non-crystalline Al2O3 with 7.2 surface OH groups per square nanometer, reaction C6H5S* + H* → PhSH at a full inhibitor layer of benzenethiol (bound by PhSH + OH* → C6H5S* + H2O; 2.7 per nm²), simulation cell cross-section 1.11 nm²; r2SCAN+rVV10 (remark: one patch of a glass that a learned potential made; the reference surface relaxed to a lower form; the slab has a lower form); H–S separation at the saddle point for the bond that forms: 1.61 angstrom; O–H separation at the saddle point for the bond that breaks: 1.28 angstrom; S–Al separation at the saddle point for the bond that breaks: 2.73 angstrom; minimum possible magnitude of the transition state's imaginary frequency: 891 cm^-1; zero-point correction to the energy barrier (ΔZPE‡): -0.15 eV